crystal  symmetry  functional  enthalpy of formation [eV atom⁻¹]
tetragonal CdLa2Pd2  P4/mbm  DFT-PBE  -0.77